{"compound": "gas-phase reaction Nb(CH3)3Cl2 + HI → Nb(CH3)3ClI + HCl", "method": "ωB97M-V//ωB97X-D3(BJ)", "Eckart tunneling correction factor for the highest transition state at 100 °C": 1.1, "Eckart tunneling correction factor for the highest transition state at 200 °C": 1.1, "Eckart tunneling correction factor for the highest transition state at 300 °C": 1, "Eckart tunneling correction factor for the highest transition state at 400 °C": 1}
{"compound": "the gas-phase ligand exchange Pt(CH3)Cl(CO)2 + Al(CH3)3 → Pt(CH3)2(CO)2 + Al(CH3)2Cl", "method": "ωB97M-V//ωB97X-D3(BJ)", "Eckart tunneling correction factor for the highest transition state at 100 °C": 1, "Eckart tunneling correction factor for the highest transition state at 200 °C": 1, "Eckart tunneling correction factor for the highest transition state at 300 °C": 1, "Eckart tunneling correction factor for the highest transition state at 400 °C": 1}